SOGGA predicts that Hf2CS MAX phase has a density of electronic states g(E) within roughly 0.2 eV on either side of the Fermi level of 0.174 states/eV per atom.
r²SCAN gives ScLaAl2Si2 [P-3m1] a density of electronic states g(E) within roughly 0.2 eV on either side of the Fermi level of 0.301 states/eV per atom, a ħω_p (directional average) of 2.945 eV, a bare c-axis plasma frequency ω_p,c of 2.482 eV, a product of resistivity and electron mean free path, averaged over directions of 28.67 10⁻¹⁶ Ω m², a ρλ perpendicular to the c-axis of 25.30 10⁻¹⁶ Ω m² and a (ρλ)_c of 39.07 10⁻¹⁶ Ω m².
OFR2 gives Sn7C [Pm] ([001], [010] shear strain component = +1.8%) a density of electronic states g(E) within roughly 0.2 eV on either side of the Fermi level of 0.216 states/eV per atom.
GGA-PBEsol gives In4Sn [C2/m] a density of electronic states g(E) within roughly 0.2 eV on either side of the Fermi level of 0.436 states/eV per atom.
AM05 gives Ta4Mo3 [R-3m] a density of electronic states g(E) within roughly 0.2 eV on either side of the Fermi level of 0.737 states/eV per atom.
SCAN predicts that PtZn2 [I4/mmm] (same cell size and shape as PtAu2) has a density of electronic states g(E) within roughly 0.2 eV on either side of the Fermi level of 0.294 states/eV per atom.
GGA-PBEsol predicts that ScTi2Zn6 [P6/mmm] has a density of electronic states g(E) within roughly 0.2 eV on either side of the Fermi level of 0.819 states/eV per atom, a Hill shear modulus of 64.95 GPa, a Young's modulus (Voigt–Reuss–Hill average) of 162.0 GPa, a C11 of 223.8 GPa, a C12 of 55.42 GPa and a C13 of 71.48 GPa.
optB86b-vdW gives NbAu2 [P6/mmm] (under an applied pressure of 12 GPa) a density of electronic states g(E) within roughly 0.2 eV on either side of the Fermi level of 0.303 states/eV per atom and a mean magnitude of the group velocity on the Fermi surface of 6.441 10⁵ m/s.
HSE06+D3(BJ) gives Cr2CP2 [R-3m] a density of electronic states g(E) within roughly 0.2 eV on either side of the Fermi level of 0.536 states/eV per atom, a Hill shear modulus of 120.1 GPa, a Young's modulus (Voigt–Reuss–Hill average) of 311.6 GPa, a Poisson's ratio (Hill) of 0.297, a polycrystalline longitudinal sound velocity of 8.463 km s⁻¹ and a v_t (polycrystal) of 4.549 km s⁻¹.
HSE06 gives Ti2Nb [I4/mmm] a density of electronic states g(E) within roughly 0.2 eV on either side of the Fermi level of 1.238 states/eV per atom and a mean magnitude of the group velocity on the Fermi surface of 3.575 10⁵ m/s.
MS1 predicts that HfNb2 [Cmmm] (on the lattice of TaNb2) has a density of electronic states g(E) within roughly 0.2 eV on either side of the Fermi level of 1.388 states/eV per atom.
GGA-PBEsol gives Cu3AsS4 [P-43m] (-1% uniaxial deformation along [110]) a density of electronic states g(E) within roughly 0.2 eV on either side of the Fermi level of 0.306 states/eV per atom, a strain energy of 0.447 meV/atom and a uniaxial stress (+ tensile, − compressive) of -0.811 GPa.
LAK predicts that Au2Ag2SnSb [I4mm] (same cell size and shape as Au2Cu2SnSb) has a density of electronic states g(E) within roughly 0.2 eV on either side of the Fermi level of 0.268 states/eV per atom.
optB88-vdW predicts that MoCu4Al [Cmmm] has a density of electronic states g(E) within roughly 0.2 eV on either side of the Fermi level of 0.488 states/eV per atom.
r²SCAN+rVV10 gives CdMnP [P4/nmm] a density of electronic states g(E) within roughly 0.2 eV on either side of the Fermi level of 0.316 states/eV per atom, a spin polarisation in the vicinity of the Fermi level of 2.74 % and a max. atomic spin moment m_s of 3.714 μ_B.
r²SCAN+SOC predicts that A15 V3Au [Pm-3n] (biaxial ε_∥ = -1.6%, (110) plane) has a density of electronic states g(E) within roughly 0.2 eV on either side of the Fermi level of 1.592 states/eV per atom, a strain energy of 7.041 meV/atom and an average in-plane stress (σ_xx + σ_yy)/2 (tensile > 0) of -5.142 GPa.